Simulation summary

* SrLaPd₆Au₄ in Immm: DFT-r2SCAN mean distance from La to its 18 nearest neighbours 3.423 Å